DFT results

We ran r²SCAN on L21 ScAg2In and found that its density is 8.14 g/cm3, its energy relative to competing phases is -34 meV per atom, its energy of cohesion is 3.37 eV per atom and its density of states at the Fermi level is 0.38 per eV per atom.